First-principles data

HSE06 predicts that Zn₂BeMgTe₄ in P3m1 has an electron effective mass m* of 0.16 mₑ.
rev-vdW-DF2 gives SnSc₂GeO₅ in P3m1 a formation energy per atom of -2.4 eV atom⁻¹.
r2SCAN predicts that KNiO6I in P312 has a bulk elastic modulus of 64 GPa.
HSE06 predicts that Ag2HgBr2I2 in P1 has a volume per atom of 37 Å3/atom.
PET-OMAD-S (machine-learned potential) gives Li3TaSe4 in I-42m a modulus of rigidity (Hill average) of 5.40 GPa, a Young's modulus (Voigt–Reuss–Hill average) of 15.13 GPa, a second-order elastic constant C11 of 34.26 GPa, a second-order elastic constant C12 of 20.98 GPa, a second-order elastic constant C13 of 22.27 GPa and a second-order elastic constant C33 of 31.87 GPa.
LAK predicts that MnSn₂ (manganese distannide) in I4/mcm has a total magnetic moment per atom of 1.1 μB per atom.
SevenNet-l3i5 (machine-learned potential) gives LiRu3C in Pm-3m a volume per atom of 13 Å3/atom.
LC-ωPBE gives Cd3BeS2Te2 in Pm (+1.5% biaxial strain in the (001) plane) a calculated lowest direct bandgap of 6.082 eV.
MACE-MPA-0 (machine-learned potential) predicts that KNaUCl6 in Cm (remark: without LO-TO splitting) has a highest Γ-point phonon frequency of 263 cm^-1.
HSE06 predicts that ZnCu₂Pt₂ in R-3m has a formation energy per atom of -0.1 eV atom⁻¹.
PBEsol gives Ga₄Pb₄GeS₁₂ in P-42₁c a lowest q = 0 optical phonon frequency ν_opt (minus sign if imaginary) of 28.42 cm^-1.
BEEF-vdW predicts that Ni₂Co in P-3m1 has a total magnetic moment per atom of 1.0 μB per atom.
LDA predicts that Ga₄As₃Sb in P-43m has an empirical Vickers hardness estimate of 5.886 GPa, a longitudinal acoustic velocity (polycrystalline average) of 4.688 km s⁻¹, a transverse sound velocity v_t of the polycrystalline aggregate of 2.663 km s⁻¹ and a Debye temperature derived from elastic moduli of 307.2 K.
MACE-MPA-0 (machine-learned potential) predicts that PtNb₇ in I4/mmm has a formation energy per atom of -0.2 eV atom⁻¹.
PET-MAD-S 1.6 (machine-learned potential) gives ZrO₂ (zirconia) in Pca2₁ (biaxial ε_∥ = -1.5%, (010) plane) a strain energy E_s of 6.145 meV atom⁻¹ and an average of the two in-plane principal stresses (tension taken as positive) of -5.894 GPa.
SCAN+rVV10 gives Li2HfF6 in P-31m a calculated lowest direct bandgap of 8.435 eV.
r2SCAN predicts that GaAlCu₃NiHf₂ in P3m1 (external pressure of 2.5 GPa) has a density of states within about 0.4 eV of the Fermi energy of 0.391 states/eV per atom.
HSE06+D3(BJ) gives C₁₆H₁₁BrO in P1 a calculated lowest direct bandgap of 3.038 eV and a direction-averaged hole mass m_h (harmonic mean) of 2.617 mₑ.
PBEsol predicts that VLuPO in Pmma (biaxial ε_∥ = -1%, (100) plane) has a maximum local spin moment of 1.646 μ_B, a strain energy E_s of 2.528 meV atom⁻¹ and an average of the two in-plane principal stresses (tension taken as positive) of -2.539 GPa.
SG4 predicts that AlCaCuSe₃ in Cm has a formation energy per atom of -0.9 eV atom⁻¹.
PBEsol gives Y4Al3GaO12 in P-1 a formation energy per atom of -3.3 eV atom⁻¹.
LDA (VWN) predicts that Pd7Cu in Fm-3m has a density of states within about 0.2 eV of the Fermi energy of 1.636 states/eV per atom.
mBEEF predicts that In3Al2Sb4As in Imm2 has a volume per atom of 31 Å3/atom.
TASK gives RhAgRb₂F₆ in Fm-3m an electron effective mass m* of 1.10 mₑ.